Formula; Symmetry; System; Theory; Result
cubic Fe3GaC; #221; -; DFT-PBE; lowest zone-centre optic mode frequency (negative when imaginary) 152.4 cm⁻¹
trigonal Mg2ZnO3; #164; -1% uniaxial strain along [0001]; DFT-PBEsol; static ε_r 13.6
orthorhombic GaAl2N3; #21; +3% biaxial strain in the (100) plane; GLLB-SC; hole eff. mass (directional harmonic avg.) 0.661 m_0
orthorhombic MoGeSi; #63; -; DFT-PBE; volume per atom 14.5 Å³/atom